Computed values

* SrMgAu2Al (I-4m2): DFT-r2SCAN real part of the dielectric constant at a wavelength of 633 nm -18, imaginary part of the dielectric constant at a wavelength of 633 nm 12